We ran HSE06@PBE on a sheet of In2NCl and found that its ionization potential (IP) is 6.08 eV.